First-principles data

When MgHg7S5Se3 (P3m1) is calculated with SevenNet-0 (machine-learned potential), the volume per atom is 28 Å3/atom.
When monoclinic ordered IrCoSi0.75Ge0.25 (Pm) is calculated with N12, the density of states within about 0.4 eV of the Fermi energy is 0.835 states/eV per atom, the spin polarization near the Fermi level is -11.22 % and the largest local magnetic moment (spin contribution) is 0.667 μ_B.
When tetragonal CaCoNiSi2 (calcium cobalt nickel silicide) (I-4m2) is calculated with r²SCAN, the volume per atom is 15 Å3/atom.
We ran rev-vdW-DF2 on orthorhombic GaAlPBi (Pmn2_1) and found that its volume per atom is 26 Å3/atom.
When rhombohedral ordered Ga0.625Al0.375P (R3m) is calculated with PBEsol, the volume per atom is 20 Å3/atom.
We ran r²SCAN on tetragonal LaAu2ZnIn intermetallic (P4/nmm) and found that its mass density is 10.45 g/cm^3, its avg. NN distance rNN is 2.789 angstrom, its cell length a is 4.785 angstrom, its lattice parameter c is 9.902 angstrom and its mean In-site bond distance (CN = 5) is 2.745 angstrom.
When tetragonal BeCu2ZrS4 (beryllium copper zirconium sulfide) (I-42m) is calculated with LDA, the effective mass of electrons is 1.04 m₀.
We ran r²SCAN on tetragonal La4Pd5In intermetallic (P4/mmm) and found that its density of states within about 0.2 eV of the Fermi energy is 0.695 states/eV per atom, its Voigt–Reuss–Hill shear modulus is 16.33 GPa, its E_VRH is 45.80 GPa, its stiffness matrix element C11 is 97.38 GPa, its stiffness matrix element C12 is 61.71 GPa and its stiffness matrix element C13 is 66.93 GPa.
When orthorhombic Mn4CuPdNi2 intermetallic (Cmmm) (under an applied pressure of 10 GPa) is calculated with PBEsol, the cell length a is 4.893 angstrom, the lattice constant b is 9.827 angstrom, the lattice parameter c is 3.610 angstrom, the mass density is 9.701 g/cm^3, the avg. NN distance rNN is 2.378 angstrom and the mean Cu-site bond distance (CN = 12) is 2.495 angstrom.
We ran r2SCAN+rVV10 on cubic Sr2TiSnO6 (strontium titanium tin oxide) (Fm-3m) and found that its volume per atom is 13 Å3/atom.
We ran r²SCAN on tetragonal Pb3CdSe4 (lead cadmium selenide) (I4/mmm) (under an applied pressure of 8 GPa) and found that its change in cell volume is -10.94 %.
When Bi2RuTiO6 (C2/m) is calculated with PBEsol, the mean Ti-site bond distance (CN = 6) is 1.971 angstrom.